Q: What does DFT-PBEsol give for AlB2-type ZrB2 (space group P6/mmm)?
A: The electronic MFP λ_e (T = 300 K) is 50.46 nm.

Q: What does DFT-PBEsol give for rhombohedral Cu4W (space group R-3m, No. 166)?
A: The average volume per atom is 13 Å3/atom.